DFT results

* CH2CHC* → CHCHC* + H* on Ru(10-11): RPBE//rev-vdW-DF2 activation energy (Ea) relative to the adsorbed reactant state 0.35 eV
* CH2C* → CHC* + H* on Mo(111): rev-vdW-DF2 (remark: this method missed its lab check) activation energy (Ea) relative to the adsorbed reactant state 0.30 eV